First-principles data

Crystal & Symmetry & System & Functional & Result & measured \\
\hline
PtCr & P4/mmm & -1% uniaxial strain along [001] & r2SCAN+SOC & near-Fermi-level density of states (DOS, window half-width ≈ 0.4 eV) 0.923 states/eV per atom; maximum local spin moment 2.669 μB; maximum on-site orbital magnetic moment (absolute value) 0.027 μB & unstrained PtCr (CuAu (L1_0) type, P4/mmm): ordered moment = 2.24 μB (for Cr, 298 K, neutron diffraction) \\
Ba4Sn3Ge9 & Cm & +1.6% uniaxial strain along [001], other dimensions held & DFT-PBEsol & near-Fermi-level density of states (DOS, window half-width ≈ 0.4 eV) 0.434 states/eV per atom; energy relative to the unstrained structure 1.770 meV atom⁻¹; uniaxial stress σ (positive in tension) 1.331 GPa & - \\
Pd$_{5}$MnCd$_{4}$ & P4/mmm & no spin & DFT-PBEsol & near-Fermi-level density of states (DOS, window half-width ≈ 0.4 eV) 0.715 states/eV per atom; E − E$_{FM}$ (FM-initialized reference) 1278 meV per Mn atom & - \\
CrTe5 & Cmcm & - & rVV10 & near-Fermi-level density of states (DOS, window half-width ≈ 0.4 eV) 0.501 states/eV per atom; spin polarisation of the electronic states near the Fermi level 51.89 %; maximum local spin moment 2.402 μB & - \\
Ni$_{4}$Ca$_{4}$Si$_{3}$Ge & R3 & - & DFT-r2SCAN & near-Fermi-level density of states (DOS, window half-width ≈ 0.4 eV) 0.342 states/eV per atom & - \\
Hf4GaO8 & F-43m & -1.5% biaxial strain in the (001) plane, other dimensions held & DFT-HSE06 & near-Fermi-level density of states (DOS, window half-width ≈ 0.4 eV) 0.195 states/eV per atom; energy relative to the unstrained structure 5.492 meV atom⁻¹; average in-plane stress (tensile positive) -3.979 GPa & - \\
Ga5Al3Bi8 & Amm2 & on the lattice of Ga5Al3Sb8 & TPSS & near-Fermi-level density of states (DOS, window half-width ≈ 0.4 eV) 0.059 states/eV per atom & - \\
AlFeGe & Pnma & - & r2SCAN+SOC & near-Fermi-level density of states (DOS, window half-width ≈ 0.4 eV) 0.188 states/eV per atom; maximum local spin moment 1.296 μB; maximum on-site orbital magnetic moment (absolute value) 0.021 μB; energy per atom referenced to the P4/nmm structure 49.18 meV atom⁻¹ & - \\